Calculated properties

amorphous In-Ga-O with In:Ga = 2:1, In atom (neighbours O at 2.09, 2.14, 2.14, 2.19, 2.30 and 2.49 Å; nearest metal Ga at 3.25 Å; 2.03 Å from the defect) at an O vacancy (charge +2; the missing O was bonded to 2 In and 1 Ga; nearest metals In at 2.0 Å, In at 2.1 Å, Ga at 2.4 Å, In at 2.9 Å and Ga at 3.4 Å); HSE06 on r2SCAN geometries (remark: such values missed their lab check, which had only other elements; a learned potential made the glass; includes a lasting rearrangement of the glass); ¹¹⁵In quadrupole coupling C_Q (eQV_zz/h): -249 MHz; EFG tensor asymmetry: 0.71
In₂O₃ (amorphous), In atom (bonded to 6 O; 2.99 Å from the defect) at interstitial H (charge +1; as a hydroxyl; nearest metals In at 2.4 Å, In at 2.6 Å, In at 2.7 Å, In at 2.9 Å and In at 3.0 Å); HSE06 on r2SCAN geometries (remark: such values missed their lab check, which had only other elements; a learned potential made the glass); ¹¹⁵In quadrupole coupling C_Q (eQV_zz/h): 244 MHz
amorphous In-Ga-O with In:Ga = 3:1, In atom (bonded to 6 O; 3.85 Å from the defect) at an O vacancy with one H 2.3 Å away (charge -1; as H on metal; the missing O was bonded to 4 In; the metals nearest to the vacant site are Ga at 1.6 Å, In at 2.2 Å, In at 2.3 Å, In at 2.6 Å and In at 3.7 Å); LAK on r2SCAN geometries (remark: such values missed their lab check, which had only other elements; a learned potential made the glass; it may ionize in a larger cell; metals trap two of the electrons, and in HSE06 such forms are almost never as stable as charge +1); ¹¹⁵In quadrupole coupling C_Q (eQV_zz/h): -209 MHz
amorphous mixed oxide of indium, gallium and zinc in the atomic proportions 3:1:1, In atom (bonded to 5 O; to 6 O without the defect; 2.25 Å from the defect) at an O vacancy (charge +2; the missing O was bonded to 2 In and 1 Ga; nearest metals Ga at 2.1 Å, In at 2.2 Å, In at 2.3 Å, In at 3.2 Å and Zn at 3.3 Å); r²SCAN (remark: such values missed their lab check, which had only other elements; a learned potential made the glass; includes a lasting rearrangement of the glass); ¹¹⁵In quadrupole coupling C_Q (eQV_zz/h): -185 MHz; EFG tensor asymmetry: 0.72
amorphous In-Zn-O with In:Zn = 5:1, In atom (bonded to 5 O; to 4 O without the defect; 3.12 Å from the defect) at interstitial H (charge -1; as H on metal; nearest metals Zn at 1.7 Å, In at 2.2 Å, In at 2.4 Å, Zn at 3.1 Å and In at 3.1 Å); HSE06 on r2SCAN geometries (remark: such values missed their lab check, which had only other elements; a learned potential made the glass; usually not the lowest form at this charge; includes a lasting rearrangement of the glass); ¹¹⁵In quadrupole coupling C_Q (eQV_zz/h): -59 MHz
amorphous mixed oxide of indium, gallium and zinc in the atomic proportions 2:3:1, In atom (bonded to 6 O; 3.65 Å from the defect) at interstitial H (charge -1; as a hydroxyl; nearest metals Ga at 2.3 Å, Ga at 2.3 Å, Ga at 2.7 Å, In at 2.8 Å and In at 2.9 Å); LAK on r2SCAN geometries (remark: such values missed their lab check, which had only other elements; a learned potential made the glass; metals trap two of the electrons, and in HSE06 such forms are almost never as stable as charge +1); ¹¹⁵In quadrupole coupling C_Q (eQV_zz/h): 190 MHz
amorphous mixed oxide of indium, gallium and zinc in the atomic proportions 3:2:1, In atom (with a share of the trapped electrons; neighbours O at 2.11, 2.12 and 2.17 Å; nearest metal In at 2.90 Å; 3.02 Å from the defect) at interstitial H (charge -1; as a hydroxyl; nearest metals Ga at 2.4 Å, In at 2.5 Å, In at 2.8 Å, In at 3.0 Å and In at 3.6 Å); r²SCAN (remark: such values missed their lab check, which had only other elements; a learned potential made the glass; it may ionize in a larger cell; metals trap two of the electrons, and in HSE06 such forms are almost never as stable as charge +1); ¹¹⁵In quadrupole coupling C_Q (eQV_zz/h): 129 MHz; EFG tensor asymmetry: 0.74
amorphous mixed oxide of indium, gallium and zinc in the atomic proportions 2:1:3, In atom (bonded to 5 O at 2.11 to 2.25 Å), pristine, quenched model 4; r²SCAN (remark: such values missed their lab check, which had only other elements; a learned potential made the glass); ¹¹⁵In quadrupole coupling C_Q (eQV_zz/h): 208 MHz; EFG tensor asymmetry: 0.60
amorphous In-Ga oxide (In:Ga = 1:5), In atom (bonded to 5 O at 2.03 to 2.28 Å), defect-free, quenched sample 7; r²SCAN (remark: such values missed their lab check, which had only other elements; a learned potential made the glass; the sign means little, as η is near 1); ¹¹⁵In quadrupole coupling C_Q (eQV_zz/h): -297 MHz; EFG tensor asymmetry: 0.93
amorphous In-Zn-O with In:Zn = 2:1, In atom (bonded to 5 O; 3.03 Å from the defect) at interstitial H (charge +1; as a hydroxyl; nearest metals In at 2.6 Å, In at 2.6 Å, In at 2.7 Å, Zn at 2.8 Å and Zn at 2.9 Å); r²SCAN (remark: such values missed their lab check, which had only other elements; a learned potential made the glass); ¹¹⁵In quadrupole coupling C_Q (eQV_zz/h): 93 MHz; EFG tensor asymmetry: 0.27
amorphous In-Ga-Zn oxide (In:Ga:Zn = 5:1:6), In atom (bonded to 6 O; 3.27 Å from the defect) at an O vacancy (charge 0; the missing O was bonded to 4 Zn; nearest metals Zn at 1.5 Å, Zn at 1.6 Å, Zn at 1.7 Å, Zn at 2.9 Å and Zn at 3.2 Å); r²SCAN (remark: such values missed their lab check, which had only other elements; a learned potential made the glass); ¹¹⁵In quadrupole coupling C_Q (eQV_zz/h): 316 MHz; EFG tensor asymmetry: 0.34